DFT results

MgCdPb2O4 (Pm) by DFT-r2SCAN → E_f -1.57 eV per atom
B4N3As (P-6m2) by MACE-MPA-0+D3(BJ) (machine-learned potential) → E_f 0.13 eV per atom
Ta4C5 (I4/m), under biaxial strain of +1% in the (001) plane by DFT-PBE → DOS within ~0.2 eV of EF 0.367 states/eV per atom, elastic strain energy 3.724 meV atom⁻¹, average in-plane normal stress (+ tensile, − compressive) 4.793 GPa
Cu3TaSe2S2 (Cmm2) by DFT-PBE → V/N 22.5 A^3/atom
Mn3AlC (Pm-3m), under 10 GPa by DFT-r2SCAN → DOS within ~0.2 eV of EF 0.604 states/eV per atom, spin polarization ratio near the Fermi energy -31.50 %, maximum local spin moment 3.000 Bohr magnetons [lab value: Mn3AlC (perovskite type, Pm-3m) at ambient pressure: ordered moment 1.25 μB (for Mn)]
NaAl2As2 (R-3m) by r2SCAN+rVV10 → V/N 22.0 A^3/atom
ordered Ba0.5Ca0.5ZrO3 (P4/mmm) by DFT-PBE → V/N 14.6 A^3/atom
VMnB2 (Amm2) by optB88-vdW (remark: doubtful: it includes the strain energy of another functional's geometry) → E_f -0.58 eV per atom